Mg$_{4}$Cd$_{2}$Te$_{5}$Se (P1) by r²SCAN -> ε$_{∞}$ (isotropic average) 5.536, directionally averaged long-wavelength refractive index 2.353
CdMg$_{2}$O$_{3}$ (P3m1) by PBEsol (remark: doubtful) -> ε$_{∞}$ (isotropic average) 4.058, directionally averaged long-wavelength refractive index 2.014
Au$_{2}$Ga$_{2}$SSe$_{3}$ (C2) by r²SCAN (remark: doubtful: this method may have relaxed the cell to another structure than the given one) -> ε$_{∞}$ (isotropic average) 7.903
ordered Sn$_{0.25}$Ge$_{0.75}$S$_{2}$ (P1) by r²SCAN -> ε$_{∞}$ (isotropic average) 5.415, directionally averaged long-wavelength refractive index 2.327
Ge (P43212), +3.38% shear strain between [110] and [001] by PBEsol (remark: doubtful) -> ε$_{∞}$ (isotropic average) 37.81, directionally averaged long-wavelength refractive index 6.149; vs experimental value: unstrained Ge (cubic, Fd-3m): electronic permittivity 16; unstrained Ge (diamond, Fd-3m): refractive index 4 (298 K)
Rb$_{6}$Cl$_{2}$I$_{3}$Br (C2) by PBEsol -> ε$_{∞}$ (isotropic average) 2.689, directionally averaged long-wavelength refractive index 1.640
GaPS2Se2 (No. 5), on the lattice of InPS2Se2 by N12 -> ε$_{∞}$ (isotropic average) 5.603, directionally averaged long-wavelength refractive index 2.367
silver selenogallate (P4$_{2}$/m) by PBEsol -> ε$_{∞}$ (isotropic average) 5.346, directionally averaged long-wavelength refractive index 2.312, refractive index difference n$_{e}$ − n$_{o}$ 0.282; vs experimental value: AgGaSe2 (I-42d): size of the birefringence 0.033 (at 10600 nm); AgGaSe2 (chalcopyrite, I-42d): electronic permittivity 6.8, refractive index 2.57
ordered MgSe$_{0.5}$Te$_{0.5}$ (P4/mmm) by PBEsol (remark: doubtful) -> ε$_{∞}$ (isotropic average) 7.786, directionally averaged long-wavelength refractive index 2.790
KAgCdSe$_{2}$ (P2/c) by r²SCAN -> ε$_{∞}$ (isotropic average) 4.905, directionally averaged long-wavelength refractive index 2.215
Cd3ZnS3Se (R3m) by PBEsol (remark: doubtful) -> ε$_{∞}$ (isotropic average) 6.736, average lattice thermal conductivity at 300 K 8.497 W/(m·K), lattice thermal conductivity perpendicular to the c axis at 300 K 8.293 W/(m·K), c-axis lattice thermal conductivity at 300 K 8.904 W/(m·K), average lattice thermal conductivity of the isotopically pure crystal at 300 K 8.694 W/(m·K), directionally averaged long-wavelength refractive index 2.595
Be$_{2}$Sn$_{2}$P$_{3}$As (C2), under biaxial strain of -2.4% in the (001) plane by r²SCAN (remark: doubtful) -> ε$_{∞}$ (isotropic average) 10.23, directionally averaged long-wavelength refractive index 3.198
LiLa$_{2}$AuO$_{2}$Se$_{2}$ (P$\bar{4}$m2), (001)-plane biaxial strain: +2.4%, cell clamped out of plane by PBEsol (remark: doubtful) -> ε$_{∞}$ (isotropic average) 7.929, directionally averaged long-wavelength refractive index 2.816
CsRbNaAlH6 (F-43m), +1% biaxial strain in the (001) plane, other dimensions held by HLE16 -> ε$_{∞}$ (isotropic average) 2.872, directionally averaged long-wavelength refractive index 1.695, refractive index difference n$_{e}$ − n$_{o}$ -0.002
RbPN$_{2}$ (I4/mcm) by PBEsol (remark: doubtful) -> ε$_{∞}$ (isotropic average) 3.453, directionally averaged long-wavelength refractive index 1.858
LiNbO3 (P-1) by r²SCAN -> ε$_{∞}$ (isotropic average) 3.913, directionally averaged long-wavelength refractive index 1.978; vs experimental value: LiNbO3 (R3c): electronic permittivity 4.5 (single crystal, at 1060 nm, square of refractive index at 1.06 um), refractive index 2.3 (single crystal, birefringent)